Computed values

Compound	Space group	Functional	Bulk modulus B [GPa]	measured
HoAsO₄	I4₁/a	r2SCAN+rVV10	174	-
sodium gadolinium copper fluoride (NaGdCu₂F₈)	I422	r2SCAN+U	71	-
ScHfN	P3m1	GGA-PBEsol	133	-
Co₃(P₂O₇)₂	P2₁/c	r2SCAN+U	67	-
Sm-Mn-Sn compound SmMn₆Sn₆	P6/mmm	r2SCAN meta-GGA	63	-
Sr-Mg-Ag compound SrMgAg₂	P6₃/mmc	r2SCAN meta-GGA	35	-
ZnNb₂SbTe₃	Pm	r2SCAN+rVV10	64	-
ordered In₀.₁₂₅Ga₀.₈₇₅N	Cm	r2SCAN meta-GGA	187	-
calcium indium tantalum oxide (Ca₂InTaO₆)	P2₁/c	r2SCAN+rVV10	169	-
ordered In₀.₈₇₅Al₀.₁₂₅As	F4̄3m	r2SCAN meta-GGA	60	-
titanium lead carbide (Ti₃PbC₂)	P6₃/mmc	r2SCAN meta-GGA	157	-
RbNb6Se8	P-3	r2SCAN+rVV10	90	-
Y₆Se₂S	P2₁/c	r2SCAN meta-GGA	63	-
barium indium antimonide (Ba₂In₂Sb₃)	C2/m	r2SCAN meta-GGA	31	-
elpasolite K₂LiAlF₆	-	r2SCAN meta-GGA	58	-
Zr-Au-In compound Zr₂Au₂In	P4/mbm	r2SCAN meta-GGA	136	-
CdCoP₂O₇	C2	r2SCAN+U	131	-
Si₂Se	Cmcm	r2SCAN meta-GGA	29	-
Hf-Bi compound Hf₅Bi₄	I4/m	r2SCAN+rVV10	63	-
AgC3N4H2	Pna21	r2SCAN meta-GGA	20	-
yttrium germanide (YGe₂)	Cmcm	r2SCAN meta-GGA	79	-
lanthanum indium nitride (LaIn₃N₄)	Cm	r2SCAN meta-GGA	118	-
hafnium telluride (HfTe₄)	P4/mcc	r2SCAN+rVV10	33	-
Sn2Te5	C2/m	r2SCAN meta-GGA	15	-
wurtzite-stannite Cu₂MnSiS₄	-	r2SCAN meta-GGA	81	-
NaSrHg	Pnma	r2SCAN+rVV10	23	-
calcium indium oxide (Ca₄InO₅)	I4/m	r2SCAN+rVV10	120	-
Cu-Zn compound CuZn₅	P6̄2m	r2SCAN+rVV10	115	-
K2TeS3	P21/c	r2SCAN meta-GGA	13	-
rubidium tin oxide (Rb₂SnO₂)	P2₁2₁2₁	r2SCAN+rVV10	26	-
titanium oxide (TiO₂)	P2₁/m	r2SCAN meta-GGA	175	TiO2 (rutile, P42/mnm): bulk modulus 216 GPa (298 K)
hafnium copper antimonide (Hf₅CuSb₃)	P6₃/mcm	r2SCAN meta-GGA	133	-